Calculated properties

## h-BN (P63/mmc), B on N's site next to N on B's site, at the measured lattice, charge -1, spin 1/2, about C1 symmetry, nucleus: B with 3 N at 1.44 to 1.48 Å, 4.03 Å from the atom with the most spin
HSE results
remark: this charge is never the stable one
¹¹B quadrupolar coupling constant CQ: 3.27 MHz
quadrupolar asymmetry parameter ηQ: 0.19
spin density integrated over the atom's Voronoi cell: 0.049 electrons
s-orbital spin population in the atom's PAW sphere: 0.002 electrons
net p-electron spin within the atom's projector augmented-wave sphere: 0.029 electrons